DFT results

We ran transition-state theory on ωB97M-V//r2SCAN+rVV10 on HfI4 adsorbed on a full inhibitor layer of butylphosphonic acid (bound by BuPO3H2 + OH* → PC4H10O3* + H2O; 3.4 per nm²), less one molecule per cell, on amorphous SiO2 with 4.1×10¹⁴ OH/cm² (slab cell with a surface area of 1.45 nm²) (remark: not checked against measurements; one patch of a glass that a learned potential made; the slab has a lower form; with estimated vibrations) and found that its Arrhenius activation energy of molecular desorption (250 °C) is 2.67 eV, its log10 of the rate constant of molecular desorption in s⁻¹ (150 °C) is -13.9, its log10 of the rate constant of molecular desorption in s⁻¹ (250 °C) is -7.8 and its log10 of the rate constant of molecular desorption in s⁻¹ (350 °C) is -3.7.